Computed values

crystal & space group & method & density [g/cm³] & energy above competing phases [meV/atom] & cohesive energy [eV/atom] & states at Fermi level [per eV per atom] \\
\hline
tetragonal C$_4$NNb$_5$ & I4/m, no. 87 & r²SCAN & 7.83 & 30 & 7.49 & 0.37 \\